HSE gives SrIrO3 (space group Cmcm) a net magnetic moment μ of 0.2 Bohr magnetons per atom.

r²SCAN gives VSr$_{2}$O$_{3}$ (space group P$\bar{3}$m1, No. 164) (remark: not the ground state) a m$_{e}$* of 0.56 m₀.

r²SCAN gives ZrTiSi (space group P4/nmm) (1 + 1 superlattice) a calculated band gap of 0.0 eV.

r²SCAN predicts that IrSnPb (space group P4/mmm) (2 + 2 superlattice) has a volume of 23 Å³/atom.

SevenNet-0 (machine-learned potential) predicts that CuPdTe$_{2}$Se$_{2}$ (space group P2/m, No. 10) ((3+3) SL) has a volume of 23 Å³/atom.

DFT-LDA gives ScGaGeTe (space group P2/m) (1 + 1 superlattice) (remark: doubtful: it includes the strain energy of another functional's geometry) a ΔE$_{f}$ of -0.5 eV atom⁻¹.

HSE predicts that Sr$_{2}$CdNBi (space group P4/mmm, No. 123) has a calculated band gap of 0.0 eV.

MACE-MPA-0 (machine-learned potential) predicts that KRbGd2Se2S2 (space group P2/m) (1 + 1 superlattice) has a ΔE$_{f}$ of -1.8 eV atom⁻¹.

GGA-PBEsol predicts that Rh$_{2}$HfAsP (space group P3m1, No. 156) ((1+1) SL) has a volume of 16 Å³/atom.

r²SCAN predicts that InTlNb$_{6}$ (space group Pm$\bar{3}$, No. 200) ((1+1) SL) has a calculated band gap of 0.0 eV.

r²SCAN gives CrNbB$_{3}$ (space group Amm2, No. 38) ((1+1) SL) (remark: doubtful: it includes the strain energy of another functional's geometry) a ΔE$_{f}$ of -0.5 eV atom⁻¹.

v2-sregTM predicts that SnCoCa (space group P4/nmm, No. 129) has a net magnetic moment μ of 0.2 Bohr magnetons per atom.

GGA-PBEsol gives GeS2 (space group I-42d) a C$_{44}$ of 25.65 GPa, a ν$_{VRH}$ of 0.231, an aggregate compressional wave velocity V$_{P}$ of 3.541 km s⁻¹, a shear sound speed (polycrystalline) of 2.096 km s⁻¹ and an elastic-constant Debye temperature T$_{D}$ of 241.8 K. In experiments on GeS2 (amorphous), the Debye temperature is 170 K (low-temperature limit).

MACE-MPA-0 (machine-learned potential) gives Al$_{2}$PdMn (space group P4/mmm, No. 123) (remark: doubtful: it relaxed to a cell whose proportions differ from the given one's by over 8%) a ΔE$_{f}$ of -0.6 eV atom⁻¹.

HSE gives CaSrF$_{4}$ (space group P4/mmm, No. 123) ((1+1) SL) a calculated band gap of 9.0 eV.

SCAN predicts that AgCu2InBi2 (space group P-4m2) has a N(E) within ~0.4 eV of E$_{F}$ of 0.356 states/eV per atom.

r²SCAN gives Ag$_{2}$Mg$_{2}$AsP (space group P4/nmm, No. 129) ((2+2) SL) a ρ$_{calc}$ of 5.594 g/cm3, a ⟨d$_{NN}$⟩ of 2.663 Å, an a of 4.006 Å, a c of 13.69 Å, an avg. distance from P to its 9 NNs of 2.773 Å and an avg. distance from As to its 9 NNs of 2.811 Å.

GGA-PBEsol predicts that SnNi$_{2}$Co$_{2}$U (space group Imm2, No. 44) ((1+1) SL) has a ΔE$_{f}$ of -0.2 eV atom⁻¹.

AM05 predicts that rock-salt CaO (space group Fm-3m) has a ΔE$_{f}$ of -3.1 eV atom⁻¹. Experimentally, it has a formation enthalpy of -635.5 kJ/mol (NaCl type).

GGA-PBEsol predicts that Hg$_{2}$Cd$_{2}$Mg$_{2}$S$_{4}$TeSe (space group Cm, No. 8) ((2+2) SL) has a volume of 26 Å³/atom.

DFT-LDA predicts that AuAgP$_{2}$O$_{4}$ (space group Pm, No. 6) ((2+2) SL) (remark: doubtful: it relaxed to a cell whose proportions differ from the given one's by over 8%) has a volume of 14 Å³/atom.

r²SCAN gives LiPdCu6 (space group P4/nmm) (2 + 2 superlattice) a volume of 12 Å³/atom.

r²SCAN predicts that rock-salt cadmium telluride has an a of 6.084 Å, a ρ$_{calc}$ of 7.078 g/cm3, a ⟨d$_{NN}$⟩ of 3.042 Å and an avg. distance from Cd to its 6 NNs of 3.042 Å. In experiments on CdTe (zincblende, F-43m), the density is 5.8 g/cm³ (300 K).

GGA-PBEsol predicts that AuAg$_{2}$Pt$_{2}$Ba (space group Cccm, No. 66) has a compression modulus of 113 GPa.

GGA-PBEsol gives lithium borocarbide (LiBC) (space group P6$_{3}$/mmc, No. 194) a ΔE$_{f}$ of -0.4 eV atom⁻¹.

rVV10 gives 3R-NbSe2 (space group R3m) a N(E) within ~0.4 eV of E$_{F}$ of 0.757 states/eV per atom, a polycrystalline shear modulus in the Voigt-Reuss-Hill approximation of 23.20 GPa, a Young's modulus (Voigt–Reuss–Hill average) of 59.59 GPa, a C$_{11}$ of 134.3 GPa, a C$_{12}$ of 45.88 GPa and a C$_{13}$ of 13.93 GPa.

DFT-LDA gives ZrPtSi2 (space group Cmcm) a N(E) within ~0.4 eV of E$_{F}$ of 0.255 states/eV per atom.

r²SCAN gives RuC$_{2}$ (space group Pmmn, No. 59) a calculated band gap of 0.0 eV.

RPA@r2SCAN predicts that AgTi$_{3}$ (space group Pm$\bar{3}$n, No. 223) has a ΔE$_{f}$ of 0.1 eV atom⁻¹.

HSE gives In$_{3}$Al$_{3}$Os$_{2}$Hf$_{4}$ (space group P$\bar{3}$m1, No. 164) ((2+2) SL) a volume of 18 Å³/atom.

GGA-PBEsol predicts that Pd$_{2}$B (space group Pnnm, No. 58) has a compression modulus of 200 GPa.

optB88-vdW predicts that LaFePdSb2 (space group P4/nmm) has a N(E) within ~0.4 eV of E$_{F}$ of 0.890 states/eV per atom.